CaCu2In (P4/mmm) by DFT-PBEsol → direction-averaged ρλ 9.208 10⁻¹⁶ Ω m², product of resistivity and electron mean free path in the ab plane 12.23 10⁻¹⁶ Ω m², ρλ along the c-axis 6.163 10⁻¹⁶ Ω m², VRH Poisson's ratio 0.315, aggregate compressional wave velocity VP 4.005 km s⁻¹, S-wave velocity of the polycrystalline material 2.081 km s⁻¹
Y2PtTe (R-3m) by DFT-PBEsol → direction-averaged ρλ 22.30 10⁻¹⁶ Ω m², product of resistivity and electron mean free path in the ab plane 25.36 10⁻¹⁶ Ω m², ρλ along the c-axis 17.97 10⁻¹⁶ Ω m², VRH Poisson's ratio 0.314, aggregate compressional wave velocity VP 3.787 km s⁻¹, S-wave velocity of the polycrystalline material 1.972 km s⁻¹
ZrAgCu (I4mm) by DFT-PBEsol → direction-averaged ρλ 22.85 10⁻¹⁶ Ω m², product of resistivity and electron mean free path in the ab plane 17.53 10⁻¹⁶ Ω m², ρλ along the c-axis 58.25 10⁻¹⁶ Ω m², VRH Poisson's ratio 0.410
Au2CuSn (P4/mmm) by DFT-PBEsol → direction-averaged ρλ 9.297 10⁻¹⁶ Ω m², product of resistivity and electron mean free path in the ab plane 9.475 10⁻¹⁶ Ω m², ρλ along the c-axis 8.960 10⁻¹⁶ Ω m², VRH Poisson's ratio 0.432, aggregate compressional wave velocity VP 3.315 km s⁻¹, S-wave velocity of the polycrystalline material 1.143 km s⁻¹
TiTaWAl (P4mm) by DFT-PBEsol → direction-averaged ρλ 18.14 10⁻¹⁶ Ω m², product of resistivity and electron mean free path in the ab plane 16.88 10⁻¹⁶ Ω m², ρλ along the c-axis 21.32 10⁻¹⁶ Ω m², VRH Poisson's ratio 0.302, aggregate compressional wave velocity VP 5.008 km s⁻¹, S-wave velocity of the polycrystalline material 2.667 km s⁻¹
LaAg5 (F-43m) by DFT-PBEsol → direction-averaged ρλ 26.95 10⁻¹⁶ Ω m², VRH Poisson's ratio 0.362, aggregate compressional wave velocity VP 3.762 km s⁻¹, S-wave velocity of the polycrystalline material 1.750 km s⁻¹, Debye temperature ΘD from the average sound velocity 217.3 K
NbVMo2 (P4/mmm) by DFT-PBEsol → direction-averaged ρλ 6.148 10⁻¹⁶ Ω m², product of resistivity and electron mean free path in the ab plane 6.232 10⁻¹⁶ Ω m², ρλ along the c-axis 5.987 10⁻¹⁶ Ω m², VRH Poisson's ratio 0.340, aggregate compressional wave velocity VP 6.150 km s⁻¹, S-wave velocity of the polycrystalline material 3.030 km s⁻¹
ScZrP2 (R-3m) by DFT-PBEsol → direction-averaged ρλ 12.83 10⁻¹⁶ Ω m², product of resistivity and electron mean free path in the ab plane 12.50 10⁻¹⁶ Ω m², ρλ along the c-axis 13.54 10⁻¹⁶ Ω m², VRH Poisson's ratio 0.245, aggregate compressional wave velocity VP 7.029 km s⁻¹, S-wave velocity of the polycrystalline material 4.085 km s⁻¹
HfZnCuAl (F-43m) by DFT-PBEsol → direction-averaged ρλ 17.57 10⁻¹⁶ Ω m², VRH Poisson's ratio 0.356, aggregate compressional wave velocity VP 4.490 km s⁻¹, S-wave velocity of the polycrystalline material 2.124 km s⁻¹, Debye temperature ΘD from the average sound velocity 287.8 K
ScPt2Ga (I-4m2) by DFT-PBEsol → direction-averaged ρλ 14.07 10⁻¹⁶ Ω m², product of resistivity and electron mean free path in the ab plane 12.64 10⁻¹⁶ Ω m², ρλ along the c-axis 18.18 10⁻¹⁶ Ω m², VRH Poisson's ratio 0.390, aggregate compressional wave velocity VP 4.159 km s⁻¹, S-wave velocity of the polycrystalline material 1.768 km s⁻¹
ZnAl3 (I4/mmm) by DFT-r2SCAN → direction-averaged ρλ 5.515 10⁻¹⁶ Ω m², product of resistivity and electron mean free path in the ab plane 5.420 10⁻¹⁶ Ω m², ρλ along the c-axis 5.715 10⁻¹⁶ Ω m², VRH Poisson's ratio 0.331, aggregate compressional wave velocity VP 5.913 km s⁻¹, S-wave velocity of the polycrystalline material 2.974 km s⁻¹
TiVNi (I4mm) by DFT-PBEsol → direction-averaged ρλ 8.001 10⁻¹⁶ Ω m², product of resistivity and electron mean free path in the ab plane 7.788 10⁻¹⁶ Ω m², ρλ along the c-axis 8.464 10⁻¹⁶ Ω m², VRH Poisson's ratio 0.379, aggregate compressional wave velocity VP 5.912 km s⁻¹, S-wave velocity of the polycrystalline material 2.607 km s⁻¹